Calculated properties

When beta-CoB₄O₇ (magnetic moments reversed on every other (001) plane) is calculated with DFT-PBEsol, the net spin moment is 0.00 μB per atom.
When Ni₈Ag (I4/mmm) is calculated with DFT-r2SCAN, the net spin moment is 0.63 μB per atom.
We ran HSE06+D3(BJ) on PtNO2F6 (Cmmm) (-0.8% uniaxial strain along [010]) and found that its net spin moment is 0.10 μB per atom.
We ran DFT-HSE06 on CrTe2F (R-3m) and found that its net spin moment is 0.74 μB per atom.
When Sr₂RuAlO₆ (Fm-3m) ((001) in-plane biaxial strain of -1%) is calculated with DFT-r2SCAN (remark: not the ground state), the net spin moment is 0.30 μB per atom.
When CuCrO₂ (P6₃/mmc) ((0001) plane strained biaxially by +1.5%, remaining dimensions unchanged) is calculated with DFT-r2SCAN, the net spin moment is 0.75 μB per atom.
When RhNi₄ (I4/mmm) ((001) plane strained biaxially by +2%, remaining dimensions unchanged) is calculated with DFT-PBEsol, the net spin moment is 0.67 μB per atom.
We ran DFT-PBEsol on Mn₂Ni₃ (R-3m) ((10-10) in-plane biaxial strain of -2.4%) (remark: doubtful) and found that its net spin moment is 0.24 μB per atom.